[r2SCAN meta-GGA] barium gallate (Pmmn), no spin: formation enthalpy = -2.35 eV/atom
[r2SCANh] ordered GaAs0.75P0.25 (P-43m): formation enthalpy = -0.49 eV/atom